Simulation summary

- In3Ga2AlP6 (Pm), neutral vacant P site (VP) (site 1 of 6), 24-atom cell, from the pure elements: PBEsol+D3(BJ) (remark: doubtful: it includes the strain energy of another functional's geometry) formation enthalpy 2.82 eV
- ordered Sn0.0625Ge0.875Si0.0625 (R3m), neutral vacant Ge site (VGe) (site 1 of 14), 48-atom cell, from the pure elements: DFT (PBEsol) (remark: doubtful) formation enthalpy 2.36 eV
- AgCuS (Cmcm), neutral Ag vacancy, 24-atom cell, from the pure elements: GAM formation enthalpy -0.24 eV
- Sr2PrSbO6 (P21/c), neutral vacant Pr site (VPr), 40-atom cell, from the pure elements: MACE-MPA-0 (machine-learned potential) formation enthalpy 10.44 eV
- Hf2SnSe5Te (Cm), neutral Sn interstitial, 27-atom cell, from the pure elements: optB88-vdW (remark: doubtful: it includes the strain energy of another functional's geometry) formation enthalpy -0.09 eV
- LiMgBN2 (I-4m2), neutral Mg interstitial (Mg_i), 45-atom cell, from the pure elements: HSE06 hybrid DFT (remark: doubtful: it includes the strain energy of another functional's geometry) formation enthalpy 2.93 eV
- ordered In0.25Al0.75As0.75Sb0.25 (C2), neutral vacant As site (VAs) (next to 2 Al and 2 In), 48-atom cell, from the pure elements: HSE06 hybrid DFT (remark: doubtful: it includes the strain energy of another functional's geometry) formation enthalpy 3.52 eV
- TlCuF3 (I4/mcm), neutral vacant Tl site (VTl), 30-atom cell, from the pure elements: HSE06 hybrid DFT (remark: doubtful: it includes the strain energy of another functional's geometry) formation enthalpy 2.37 eV